[SevenNet-0 (machine-learned potential)] Cd3Ga2GeO8 in Cm, neutral O vacancy (site 7 of 8), 28-atom cell, from the pure elements: formation enthalpy = 4.1 eV
[GGA-PBEsol] Rh2ZnB in P21/m, V_B^× center, 32-atom cell: density of states within about 0.4 eV of the Fermi energy = 0.484 states/eV per atom
[r²SCAN] dimagnesium silicate (Mg2SiO4) in P-3m1, Ta_Mg center (site 1 of 2), 1 in 8: total spin moment ms of the cell = 3 Bohr magnetons
[r²SCAN] MgPt2In in I4/mmm, (100) surface, 6.2 Å film: surface energy = 1.3 J m⁻²
[LDA] NbMnFeAl(110) surface in F-43m, 8.3 Å film: density of states within about 0.2 eV of the Fermi energy = 0.932 states/eV per atom, spin polarization ratio near the Fermi energy = -28.66 %, largest on-site spin moment = 2.318 Bohr magnetons
[r²SCAN] NaAcPb2S4 in I4/mmm, (100) surface, 5.9 Å film: E_vac − E_VBM = 4.6 eV
[r²SCAN] In2GeTe6 in C2/c: harmonic mean of the directional hole effective masses = 1.105 m_e, polycrystalline shear modulus in the Voigt-Reuss-Hill approximation = 6.46 GPa, VRH-averaged elastic modulus E = 16.34 GPa, νH = 0.266, longitudinal sound speed in the polycrystalline material = 2.046 km/s
[HSE06] Mg2Zr2Ti in I4/mmm, V_Mg^× center, 65-atom cell: density of states within about 0.4 eV of the Fermi energy = 0.559 states/eV per atom
[LAK] K2HOBr(100) surface in P21/m, 19.0 Å film: calculated energy gap = 3.9 eV
[HSE06] TiNi9Sb2 in P4/mmm, V_Ni^× center (site 4 of 4), 48-atom cell, from the pure elements (remark: doubtful: it includes the strain energy of another functional's geometry): formation enthalpy = 1.3 eV
[MACE-MPA-0 (machine-learned potential)] NbPt7 in C2/m, H_i^× center, 32-atom cell, Pt-rich: formation enthalpy = 0.4 eV
[WC] chalcopyrite AGS in I-42d, Lu_Ag center, 1 in 10: calculated maximum gap around the Fermi energy = 0.831 eV, calculated energy gap between occupied and unoccupied states = 0.000 eV [measured: undoped AgGaS2 (I-42d): band gap = 2.75 eV (298 K)]
[PBEsol+DMFT] o-LuFeO3: largest persistent d-electron local moment in the paramagnet = 4.657 Bohr magnetons, max. d-shell μ_inst = 4.688 Bohr magnetons
[HSE03] MnBeSe2 in P-4m2: magnetization M = 1.2 μB per atom
[BEEF-vdW] MgAu3Zn4(010) surface in C2/m, 5.5 Å film (remark: doubtful: it includes the strain energy of another functional's geometry): surface energy = 1.0 J m⁻²
[r²SCAN+rVV10] Co5PdNi6 in Cmmm, V_Co^× center (site 2 of 3), 36-atom cell, from the pure elements (remark: doubtful: it includes the strain energy of another functional's geometry): formation enthalpy = 1.9 eV
[HSE12s] hexagonal pentatitanium trisilicide, Ru_Ti center (15-fold site), 1 in 20: density of states within about 0.4 eV of the Fermi energy = 0.511 states/eV per atom
[MACE-MPA-0 (machine-learned potential)] CrCo5 in Cm: bulk modulus B0 = 209 GPa
[PET-OMat-S (machine-learned potential)] CaLa2Au6 in P6/mmm: stiffness matrix element C44 = 13.39 GPa, maximum zone-centre vibrational frequency of the computational cell = 138.8 1/cm, νH = 0.425, longitudinal sound speed in the polycrystalline material = 2.584 km/s, polycrystalline transverse sound velocity = 0.932 km/s, Debye temperature (elastic) = 108.8 K
[PET-OMAD-S (machine-learned potential)] La2AsTe in R-3m, (11-20) surface, 11.0 Å film: surface energy = 0.8 J m⁻²
[r²SCAN+D3(BJ)] Rb3O4F in I4/mmm: density of states within about 0.2 eV of the Fermi energy = 1.440 states/eV per atom
[HSEsol] Ti3ZnCN in P-3m1, Se_C center, 1 in 8: density of states within about 0.4 eV of the Fermi energy = 0.288 states/eV per atom
[EV93] anticotunnite lithia(001) surface, 11.7 Å film: conduction band minimum below the vacuum level = 1.2 eV
[r²SCAN] Y2Cu2Ga in C2/c: volume = 20 A^3/atom